DFT results

DFT-PBEsol predicts that NaNCO in R3m, #160 (+1.5% biaxial strain in the (0001) plane, other dimensions held) has a m_h* (harmonic average over directions) of 2.533 m_e, a strain energy E_s of 0.529 meV per atom and an average in-plane stress (σ_xx + σ_yy)/2 (tensile > 0) of 0.666 GPa.
PBE+D3(BJ) gives cubic BAs in F-43m (+3% biaxial strain in the (001) plane, other dimensions held) a m_h* (harmonic average over directions) of 0.220 m_e, a strain energy E_s of 24.29 meV per atom and an average in-plane stress (σ_xx + σ_yy)/2 (tensile > 0) of 8.923 GPa.